Calculated properties

Zr8Cu2FeNi (P422) by DFT-r2SCAN -> lattice constant a 6.502 Å, lattice constant c 5.294 Å, density 7.206 g/cm³, mean distance to the nearest neighbour 2.710 Å, shortest distance from Zr to its first shell of neighbours 2.741 Å, longest distance from Zr to its first shell of neighbours 3.472 Å
PtRu2Zr3 (P4/mmm), under biaxial strain of +3% in the (001) plane by DFT-r2SCAN -> density of states within about 0.2 eV of the Fermi level 0.844 states/eV per atom